Formula & System & Functional & Remark & Fundamental frequency in the Morse oscillator model [cm⁻¹] \\
\hline
β-Si3N4(0001) with 6.0 NH2 and 6.0 NH per nm² & band of the symmetric N-H stretch of weakly hydrogen-bonded NH2 bonded to Si (5 modes per cell) at the reacting site before the step Ru(dmbd)(CO)3 → Ru(dmbd)(CO)2* + CO (dmbd = 2,3-dimethylbutadiene), 1.5 nm² cell & r2SCAN+rVV10 & such values missed their lab check in r2SCAN+rVV10; rough for a hydrogen-bonded group & 3339 \\
hydroxylated α-Al$_{2}$O$_{3}$(0001) surface with 15.3 bridging OH groups per nm² & band of the O-H stretch of weakly hydrogen-bonded OH bonded to two Al (one mode per cell) at the reacting site after the step O-H* + MoOCl4 → O-MoOCl3* + HCl, cell area 1.4 nm² & r2SCAN+rVV10 & such values missed their lab check in r2SCAN+rVV10; the product may have lower forms; rough for a hydrogen-bonded group & 3506 \\
α-cristobalite SiO2(101) with 4.9 single silanols per nm² & band of the O-H stretch of hydrogen-bonded OH bonded to Si (one mode per cell) at the reacting site after the step O-SiMe3* + MoO2Cl2 → O-MoO2Cl* + SiMe3Cl (earlier: SiMe3(NMe2) binds at O-H and loses NMe2 as HNMe2), 1.6 nm² cell & r2SCAN+rVV10 & such values missed their lab check in r2SCAN+rVV10; the product may have lower forms; rough for a hydrogen-bonded group & 3334 \\